Computed values

Au deposited at 330 K and 0.3 ML/s on Pd(100) under −2% strain; GGA-PBE; terrace barrier: 0.553 eV; descent barrier: 0.483 eV
Pd on Rh(100), at 330 K and 0.05 ML/s; GGA-PBE; terrace barrier: 0.725 eV; descent barrier: 0.814 eV
Cu deposited at 470 K and 0.65 ML/s on Pd(100) under −2% strain; VASP (PBE); terrace barrier: 0.631 eV; descent barrier: 0.490 eV; log10 of the islands per cm²: 12.15; seed left bare at 1 ML: 0.776 %; atoms swapped into the seed: 0.2 %
homoepitaxial Ag(100) film grown at 210 K and 0.001 ML/s; VASP (PBE); terrace barrier: 0.447 eV; descent barrier: 0.585 eV; log10 of the islands per cm²: 12.62; seed left bare at 1 ML: 31.6 %; atoms swapped into the seed: 0.0 %
Cu/Rh(100) (T = 330 K, F = 0.05 ML/s); GGA-PBE; terrace barrier: 0.592 eV; descent barrier: 0.484 eV
homoepitaxial Pd(100) film grown at 370 K and 0.3 ML/s; VASP (PBE); terrace barrier: 0.737 eV; descent barrier: 0.901 eV; log10 of the islands per cm²: 13.07; seed left bare at 1 ML: 29.3 %; atoms swapped into the seed: 0.0 %
homoepitaxial Cu(100) film grown at 0.02 ML/s, 365 K and +2% strain; VASP (PBE); terrace barrier: 0.575 eV; descent barrier: 0.671 eV; log10 of the islands per cm²: 12.23; seed left bare at 1 ML: 19.0 %; atoms swapped into the seed: 0.0 %
homoepitaxial Rh(100) film grown at 500 K and 0.02 ML/s; VASP (PBE); terrace barrier: 0.800 eV; descent barrier: 1.03 eV; log10 of the islands per cm²: 12.42; seed left bare at 1 ML: 31.4 %; atoms swapped into the seed: 0.0 %